crystal & system & theory & remark & result \\
\hline
amorphous In-Ga mixed oxide with a molar In-to-Ga ratio of 1:2 & O atom (bonded to 1 In and 2 Ga; 3.23 Å from the defect) (the lower in coupling of 2 such) at an O vacancy (charge 0; the missing O was bonded to 3 Ga; nearest metals Ga at 1.5 Å, Ga at 1.6 Å, Ga at 2.6 Å, In at 3.1 Å and Ga at 3.4 Å) & LAK on r2SCAN geometries & such values missed their lab check; a learned potential made the glass & oxygen-17 quadrupolar coupling C_Q 4.12 MHz \\
glassy GeS₂ & one Ne atom, static geometry at the minimum-energy site of one simulation cell, centre 3.21 Å from the closest atom of the guest-free glass, closest contact Ne···S = 3.21 Å & r2SCAN+rVV10 & a learned potential made the glass & highest harmonic frequency of the guest (host atoms fixed) 70 1/cm; 2nd highest harmonic eigenfrequency of the guest with the glass immobilised 60 1/cm; harmonic wavenumber ν̃ of the 3rd highest guest mode in a rigid glass matrix 40 1/cm \\
clean (110) surface of InAs & reaction N2H4 → NHNH2* + H* (dissociative adsorption), lateral cell area of 1.57 nm² & transition-state theory on r2SCAN+rVV10 & this method missed its lab check on barriers & decadic logarithm of the rate per available site in 1/s, from the gas phase over the barrier, at 1 Torr and 300 °C -4.2; decadic logarithm of the rate per available site in 1/s, from the gas phase over the barrier, at 1 Torr and 400 °C -3.4; log10 of the rate coefficient in s⁻¹ for crossing the barrier out of the adsorbed state at 100 °C -11.9; log10 of the rate coefficient in s⁻¹ for crossing the barrier out of the adsorbed state at 200 °C -6.9; log10 of the rate coefficient in s⁻¹ for crossing the barrier out of the adsorbed state at 300 °C -3.7; log10 of the rate coefficient in s⁻¹ for crossing the barrier out of the adsorbed state at 400 °C -1.3 \\
the reactant complex of the gas-phase ligand exchange SiH3N(CH3)2 + BBr3 → SiH2BrN(CH3)2 + BHBr2 & singlet & r2SCAN-D4//ωB97X-D3(BJ) & not checked against measurements & enthalpy change from the free reactants at 298 K -99.7 kJ/mol \\